Ca2CoIn8 [P4/mmm]; r2SCAN meta-GGA; density: 6.78 g/cm³; energy above competing phases: 33 meV/atom; cohesive energy: 2.85 eV/atom; states at Fermi level: 0.38 per eV per atom
intermetallic Li2PdIn [#216]; GGA-PBEsol; volume: 15.7 Å³ per atom